First-principles data

NiSeO4 (nickel selenate) [C2/c]
functional: r²SCAN+U
3d-projected electron count per Ni site in the occupied bands: 8.2
DOS-weighted average of E − E_VBM over occupied Ni 3d states: -2.92 eV
4p-projected electron count per Se site in the occupied bands: 1.4
DOS-weighted average of E − E_VBM over occupied Se 4p states: -5.83 eV
2p-projected electron count per O site in the occupied bands: 4.9
DOS-weighted average of E − E_VBM over occupied O 2p states: -2.80 eV

KV4(P4O13)(PO4)(P2O7) [P-1]
functional: r²SCAN+U
2p-projected electron count per O site in the occupied bands: 5.0
DOS-weighted average of E − E_VBM over occupied O 2p states: -4.63 eV

LiIrTl2H6 [P-3m1]
functional: r²SCAN
1s-projected electron count per H site in the occupied bands: 1.2
DOS-weighted average of E − E_VBM over occupied H 1s states: -3.20 eV

Na2UO2Cl4 [C2/m]
functional: r²SCAN+rVV10
6d-projected electron count per U site in the occupied bands: 1.8
DOS-weighted average of E − E_VBM over occupied U 6d states: -2.64 eV
5f-projected electron count per U site in the occupied bands: 2.7
DOS-weighted average of E − E_VBM over occupied U 5f states: -1.63 eV
2p-projected electron count per O site in the occupied bands: 4.4
DOS-weighted average of E − E_VBM over occupied O 2p states: -2.56 eV

La2ZnGa [Fm-3m]
functional: r²SCAN
4s-projected electron count per Ga site in the occupied bands: 1.2
mean energy of the filled gallium 4s states measured from the Fermi level: -5.79 eV
4p-projected electron count per Ga site in the occupied bands: 2.2
mean energy of the filled gallium 4p states measured from the Fermi level: -1.25 eV

La2Au4Sn3Ge [P-4m2]
functional: r²SCAN
5d-projected electron count per La site in the occupied bands: 2.1
mean energy of the filled lanthanum 5d states measured from the Fermi level: -2.39 eV
4f-projected electron count per La site in the occupied bands: 0.2
mean energy of the filled lanthanum 4f states measured from the Fermi level: -1.59 eV
5d-projected electron count per Au site in the occupied bands: 9.6
mean energy of the filled gold 5d states measured from the Fermi level: -5.23 eV

Y6Si2TeSe3 [C2/m]
functional: r²SCAN+rVV10
5p-projected electron count per Te site in the occupied bands: 4.5
mean energy of the filled tellurium 5p states measured from the Fermi level: -4.27 eV
4p-projected electron count per Se site in the occupied bands: 4.7
mean energy of the filled selenium 4p states measured from the Fermi level: -4.61 eV

Ba2SnS3F2 [Pnma]
functional: r²SCAN
5p-projected electron count per Ba site in the occupied bands: 6.0
DOS-weighted average of E − E_VBM over occupied Ba 5p states: -10.99 eV
5s-projected electron count per Sn site in the occupied bands: 1.2
DOS-weighted average of E − E_VBM over occupied Sn 5s states: -7.75 eV
5p-projected electron count per Sn site in the occupied bands: 1.8
DOS-weighted average of E − E_VBM over occupied Sn 5p states: -4.51 eV